{"formula": "VPd2NiGe2", "sg": "P21/m", "case": "(100) surface, 12.4 Å film", "xc": "DFT-LDA", "remark": "doubtful: it includes the strain energy of another functional's geometry", "γ_surf [J m-2]": 1.25}
{"formula": "Ti4Si2CN", "sg": "P-3m1", "case": "neutral Ti vacancy (V(Ti)) (next to 3 N), 32-atom cell, from the pure elements", "xc": "GGA-PBEsol", "remark": "doubtful", "formation enthalpy [eV]": 3.52}